Calculated properties

monoclinic Cd1 Cu3 O4 (Pm), at 15 GPa by r2SCAN+SOC -> DOS(EF) 0.829 states/eV per atom
tetragonal Co1 Hf1 Pt1 Si2 (I-4m2) by GGA-PBE -> DOS(EF) 0.571 states/eV per atom
rock-salt VN (Fm-3m) by rSCAN -> DOS(EF) 0.861 states/eV per atom, mean carrier speed at the Fermi energy 4.402 10⁵ m/s
orthorhombic Fe2 Ni1 Sn1 (Ama2) by GGA-PBE -> DOS(EF) 0.763 states/eV per atom, spin polarization near the Fermi level -28.15 %, maximum local spin moment 2.488 μ_B
Mn2GaAl (Pmmm) by GGA-PBE -> DOS(EF) 0.507 states/eV per atom, mean carrier speed at the Fermi energy 4.278 10⁵ m/s, spin polarization near the Fermi level -35.08 %, maximum local spin moment 2.435 μ_B
α-Ta2C, +2.4% biaxial strain in the (0001) plane, other dimensions held by DFT-LDA -> DOS(EF) 0.238 states/eV per atom, mean carrier speed at the Fermi energy 4.040 10⁵ m/s, ΔE vs. the undeformed cell 32.16 meV/atom, average in-plane stress (σxx + σyy)/2 (tensile > 0) 15.18 GPa
SiTi (Fm-3m) by GGA-PBEsol -> DOS(EF) 0.286 states/eV per atom, mean carrier speed at the Fermi energy 3.231 10⁵ m/s
cubic Laves phase HfZn2 by revPBE -> DOS(EF) 1.419 states/eV per atom, G_Hill 55.57 GPa, VRH Young's modulus 141.6 GPa, elastic stiffness constant C11 176.6 GPa, elastic stiffness constant C12 68.51 GPa, elastic stiffness constant C44 56.62 GPa
AgAl (Pmmn) by r²SCAN -> DOS(EF) 0.216 states/eV per atom
rhombohedral C2 Er1 V1 (R-3m) by PBE+U -> DOS(EF) 0.231 states/eV per atom, mean carrier speed at the Fermi energy 4.571 10⁵ m/s, spin polarization near the Fermi level -2.26 %, maximum local spin moment 2.979 μ_B
trigonal Si1 Te2 (P-3m1) by DFT-LDA -> DOS(EF) 0.501 states/eV per atom, mean carrier speed at the Fermi energy 5.640 10⁵ m/s
tetragonal As1 Bi1 O6 Pb2 (P4/mmm) by GGA-PBEsol -> DOS(EF) 0.183 states/eV per atom
trigonal Ga2 P1 Sb1 (P3m1), on the lattice of Ga2AsSb by WC -> DOS(EF) 0.083 states/eV per atom
hexagonal Mn1 S1 (P6_3/mmc), +3.38% shear strain between [1-100] and [0001] by WC -> DOS(EF) 0.106 states/eV per atom, maximum local spin moment 3.671 μ_B, ΔE vs. the undeformed cell 2.517 meV/atom, tangential stress 1.564 GPa [experiment: unstrained Mn1 S1 (α, Fm-3m): ordered moment = 5 μB (for Mn, low temperature, neutron diffraction)]
orthorhombic Ir1 Si2 Ti1 (Pmn2_1) by GGA-PBEsol -> DOS(EF) 0.608 states/eV per atom
WTiO4 (Cmmm), +2% biaxial strain in the (010) plane by GGA-PBEsol -> DOS(EF) 0.690 states/eV per atom
monoclinic Ge3 Si2 Sn3 (Cm), at 4.5 GPa by vdW-DF2 -> DOS(EF) 0.040 states/eV per atom
trigonal B1 In1 N1 Sb1 (P3m1) by r²SCAN -> DOS(EF) 0.130 states/eV per atom
cubic O6 Pb2 Ta1 Zr1 (Fm-3m), on the lattice of Pb2TaTiO6 by DFT-LDA -> DOS(EF) 0.380 states/eV per atom
SiGe (P63/mmc) by r²SCAN -> DOS(EF) 0.331 states/eV per atom, mean carrier speed at the Fermi energy 11.86 10⁵ m/s, energy relative to the Cm phase 440.4 meV/atom
hexagonal Mo1 Re1 Te4 (P-6m2), at 3 GPa by GGA-PBE (remark: doubtful: the k-mesh, or the interpolation on it, may be too coarse) -> DOS(EF) 0.539 states/eV per atom
HfZrCN (P-6m2), -2% biaxial strain in the (0001) plane by GGA-PBE -> DOS(EF) 0.258 states/eV per atom, ΔE vs. the undeformed cell 18.52 meV/atom, average in-plane stress (σxx + σyy)/2 (tensile > 0) -12.00 GPa
hexagonal N1 Ti1 (P6_3/mmc) by GGA-PBEsol -> DOS(EF) 0.593 states/eV per atom
hexagonal B1 Si2 Ti6 (P-62m) by r²SCAN -> DOS(EF) 0.524 states/eV per atom
tetragonal Hf1 N2 Ti1 (P4/mmm) by DFT-LDA -> DOS(EF) 0.385 states/eV per atom, mean carrier speed at the Fermi energy 7.798 10⁵ m/s, G_Hill 190.2 GPa, VRH Young's modulus 473.1 GPa, elastic stiffness constant C11 553.8 GPa, elastic stiffness constant C12 238.1 GPa
rhombohedral C2 Cr1 Ta2 (R-3m) by DFT-LDA -> DOS(EF) 0.613 states/eV per atom, spin polarization near the Fermi level 63.81 %, maximum local spin moment 1.332 μ_B
rhombohedral C2 La1 Nb1 (R-3m) by LDA+U -> DOS(EF) 0.262 states/eV per atom, mean carrier speed at the Fermi energy 4.395 10⁵ m/s
CoNi3Sn4 (R3) by GGA-PBEsol -> DOS(EF) 0.574 states/eV per atom
orthorhombic Ag3 Cu2 Ga1 Ni2 (Pmmm) by TPSS -> DOS(EF) 0.306 states/eV per atom
tetragonal Co4 Fe1 Pt3 (I4/mmm) by PW91 (remark: doubtful) -> DOS(EF) 1.142 states/eV per atom, spin polarization near the Fermi level -71.74 %
hexagonal Bi1 I1 W1 (P-6m2) by GGA-PBEsol -> DOS(EF) 0.939 states/eV per atom
rhombohedral C2 Ta2 Ti1 (R-3m) by DFT-LDA -> DOS(EF) 0.230 states/eV per atom